Computed values

With r2SCAN+D4, we obtain for the (010) surface of SrZnO2 in Pnma (5.0 Å film) a CBM depth below vacuum of 2.60 eV.
Calculations on the WSi<sub>3</sub>C<sub>4</sub> (010) surface in Cm, monoclinic (film 4.6 angstroms in thickness) with PBEsol yield a CBM depth below vacuum of 4.86 eV.
With optB86b-vdW, we obtain for the (100) surface of SnGeSi4 in I-4m2 (8.0 Å film, hydrogen-capped) a CBM depth below vacuum of 3.66 eV.
With PBEsol, we obtain for the PdSeI<sub>2</sub> (110) surface in P-1, triclinic (film 10.7 angstroms in thickness) a CBM depth below vacuum of 5.12 eV.
With revTPSS, we obtain for the HfSiC<sub>2</sub> (010) surface in Pmc2<sub>1</sub>, orthorhombic (film 18.6 angstroms in thickness) a CBM depth below vacuum of 3.30 eV.
With LDA, we obtain for the BeCu<sub>2</sub>Br<sub>4</sub> (100) surface in I-42m, tetragonal (film 14.0 angstroms in thickness) a CBM depth below vacuum of 3.97 eV.
With MS1, we obtain for the GeSc<sub>2</sub>Te<sub>4</sub> (100) surface in I-4m2, tetragonal (film 14.6 angstroms in thickness) a CBM depth below vacuum of 4.04 eV.
With HISS+SOC, we obtain for the ordered GeS<sub>0.4</sub>Se<sub>0.4</sub>Te<sub>0.2</sub> (010) surface in Cm, monoclinic (film 5.9 angstroms in thickness) a CBM depth below vacuum of 4.09 eV.
With PBE0@PBE, we obtain for the (111) surface of vacancy-ordered double perovskite Cs2TeCl6 in Fm-3m (6.0 Å film) a CBM depth below vacuum of 2.60 eV.
Calculations on the (100) surface of Pb4S2SeTe in C2/m (14.0 Å film) with HSE06@PBE yield a CBM depth below vacuum of 3.99 eV.
With WC, we obtain for the (10-11) surface of 4H-Ge in P63/mmc (7.6 Å film, hydrogen-capped) a CBM depth below vacuum of 3.38 eV.
With HISS, we obtain for the Pb<sub>3</sub>CdSnTe<sub>5</sub> (010) surface in Cm, monoclinic (film 9.0 angstroms in thickness) a CBM depth below vacuum of 3.76 eV.
Calculations on the (11-20) surface of K2PbSnAs2 in P3m1 (10.5 Å film) with PBEsol yield a CBM depth below vacuum of 3.06 eV.
With LDA, we obtain for the ordered Cd<sub>0.8</sub>Zn<sub>0.2</sub>S<sub>0.2</sub>Se<sub>0.8</sub> (11-20) surface in R3m, rhombohedral (film 6.3 angstroms in thickness) a CBM depth below vacuum of 4.32 eV.
Calculations on the NbReS<sub>2</sub>Te<sub>2</sub> (110) surface in Imm2, orthorhombic (film 5.1 angstroms in thickness) with r2SCAN yield a CBM depth below vacuum of 4.92 eV.
With MGGAC, we obtain for the Sn<sub>2</sub>SiGe<sub>3</sub> (100) surface in I-4m2, tetragonal (8.4 Å slab, dangling bonds saturated with H) a CBM depth below vacuum of 3.51 eV.